According to HSE06, Mo on S's site in free-standing monolayer 2H-WS2 (remark: not checked against measurements) has a formation energy in the neutral charge state (chemical potentials from bcc Mo and α-S) of 5.30 eV.

According to r2SCAN+rVV10, W-site Nb in free-standing 2H-WSe2 single layer (remark: depends on the cell's size; a carrier spreads over the cell; a lower bound, as the guest's own compounds aren't counted; not checked against measurements) has an E_form of the neutral defect, W-rich, Nb reference: bcc bulk of -0.96 eV and an E_form of the neutral defect, Se-rich, Nb reference: bcc bulk of -2.59 eV.

At the rev-vdW-DF2 level, Al_B defect in a freestanding h-BN monolayer (remark: depends on the cell's size; not checked against measurements) shows a formation energy when neutral (from fcc Al and α-B) of 2.54 eV.

At the HSE06 level, Au on Mo's site in free-standing monolayer 2H-MoS2 (remark: a lower bound, as the guest's own compounds aren't counted; not checked against measurements) shows a neutral defect formation energy (Mo-rich, Au from fcc Au) of 7.59 eV and a neutral defect formation energy (S-rich, Au from fcc Au) of 4.67 eV.

At the HSE06 level, (Hf_MoV_Se) pair in suspended monolayer 2H-MoSe2 (remark: a lower bound, as the guest's own compounds aren't counted; not checked against measurements) shows a formation enthalpy of the neutral defect, ΔHf(q = 0), Mo-rich, Hf chemical potential set by hcp Hf of 0.97 eV and a formation enthalpy of the neutral defect, ΔHf(q = 0), Se-rich, Hf chemical potential set by hcp Hf of -0.18 eV.

According to rev-vdW-DF2, Cu on In's site in free-standing monolayer InSe (remark: not checked against measurements) has a formation energy when neutral (from fcc Cu and solid In) of 1.57 eV.

According to rev-vdW-DF2, Ti on Se's site in free-standing monolayer 1T-PtSe2 (remark: depends on the cell's size; the same atoms are lower as another defect; a lower bound, as the guest's own compounds aren't counted; not checked against measurements) has a formation enthalpy of the neutral defect, ΔHf(q = 0), Pt-rich, Ti chemical potential set by hcp Ti of 0.26 eV and a formation enthalpy of the neutral defect, ΔHf(q = 0), Se-rich, Ti chemical potential set by hcp Ti of 0.70 eV.

At the rev-vdW-DF2 level, H on Te's site in free-standing monolayer 2H-MoTe2 (remark: its spin or shape changed in this method; not checked against measurements) shows a formation enthalpy of the neutral defect with respect to H2(g) and Te(s) of 1.96 eV.